DFT results

Compound; Space group; System; Theory; Result
tetragonal ordered Sn0.25Si0.25Ge0.5; No. 122; under uniaxial strain of -1% in the [001] direction; GFN1-xTB (tight binding); frequency of the lowest Γ-point optical mode (negative values denote imaginary frequencies) 38.76 1/cm
hexagonal Mo3PtS8; No. 187; -; PBE+D3(BJ); "ρ_calc 5.846 g/cm3; ⟨d_NN⟩ 2.411 Å; a-axis length 3.184 Å; lattice parameter c 23.92 Å; Pt-site bond length averaged over the 6 nearest neighbours 2.423 Å"